Crystal  Case  Theory  Remark  Result
4H-SiC  Ge–vacancy complex (Ge(Si)–V(C)), lowest-energy structure taken separately for each charge  HSE06  not checked against measurements  charge-state transition level (+2/+1) referenced to the VBM 1.68 eV; pressure dependence of the (+2/+1) level above EV, d(ET − EV)/dP -5 meV/GPa; pressure dependence of the (+2/+1) level depth below EC, d(EC − ET)/dP 7 meV/GPa
monoclinic HfO2  La–Zr complex (La(Hf)–Zr(Hf)), overall spin moment 3 μB when the defect charge is +2, 2 μB when it is +1  DD-r²SCAN  the host itself traps this carrier about as well  charge-state transition level (+2/+1) referenced to the VBM 0.72 eV; charge-state transition level (+2/+1) under the CBM 5.86 eV